DFT results

Pd$_{2}$RbP$_{2}$ (I4/mmm), (001) slab, same orientation, cut at a different position
functional: r2SCAN
surface energy: 0.55 J/m²

PrFeB4 (Pbam), (001) surface
functional: r2SCAN
surface energy: 2.51 J/m²

CdCu$_{2}$I$_{4}$ (I222), (114) slab
functional: optB86b-vdW
remark: may be polar
surface energy: 0.23 J/m²

AcSBr (P63mc), (10-10) surface
functional: r²SCAN+rVV10
remark: perhaps lowered by a distortion
surface energy: 0.44 J/m²